First-principles data

Within GGA-PBE, monoclinic TiHfSrBaO₆ (Cm) (-1% strain applied along the [001] axis) is found to have a longitudinal stress in uniaxial tension (+) or compression (−) of -2.513 GPa.
rhombohedral Ta₂LiNaO₆ (R3) (uniaxial strain ∥ [112̄0]: -4.5%, transverse dimensions constant) was studied in GGA-PBE, where its longitudinal stress in uniaxial tension (+) or compression (−) equals -10.61 GPa.
orthorhombic Hf₂BiKO₆ (Pmm2) (+3% strain applied along the [100] axis) was studied in GGA-PBEsol, where its longitudinal stress in uniaxial tension (+) or compression (−) equals 6.413 GPa.
AuCu6 (R-3m) (-1.5% uniaxial strain along [0001], other dimensions held) was studied in GGA-PBEsol (remark: doubtful), where its longitudinal stress in uniaxial tension (+) or compression (−) equals -4.113 GPa.
Within r²SCAN, L12 Au₃Pt (uniaxial strain ∥ [111]: +1%, transverse dimensions constant) is found to have a longitudinal stress in uniaxial tension (+) or compression (−) of 2.110 GPa.
monoclinic In₃Cu₇ (C2) (-2% strain applied along the [010] axis) was studied in GGA-PBE (remark: doubtful), where its longitudinal stress in uniaxial tension (+) or compression (−) equals -1.893 GPa.
γ-CuBr (F-43m) (+1% uniaxial strain along [111]) was studied in GGA-PBEsol (remark: doubtful), where its longitudinal stress in uniaxial tension (+) or compression (−) equals 0.478 GPa.
tetragonal Cu₂ScPS₂ (I4/mmm) (-3% strain applied along the [100] axis) was studied in GGA-PBEsol (remark: doubtful), where its longitudinal stress in uniaxial tension (+) or compression (−) equals -2.828 GPa.
Ge3N4 (P31c) (-2.25% uniaxial strain along [1-100]) was studied in GGA-PBEsol, where its longitudinal stress in uniaxial tension (+) or compression (−) equals -5.236 GPa.
Within GGA-PBE, AuCuCd2Pb2 (F222) (+1.5% uniaxial strain along [001]) (remark: doubtful) is found to have a longitudinal stress in uniaxial tension (+) or compression (−) of 0.686 GPa.
wurtzite gallium nitride (-1% strain applied along the [11̄00] axis) was studied in WC (remark: doubtful), where its longitudinal stress in uniaxial tension (+) or compression (−) equals -3.165 GPa.
orthorhombic ordered W₀.₅Mo₀.₅O₃ (Imma) (uniaxial strain ∥ [010]: +1.5%, transverse dimensions constant) was studied in r²SCAN, where its longitudinal stress in uniaxial tension (+) or compression (−) equals 7.346 GPa.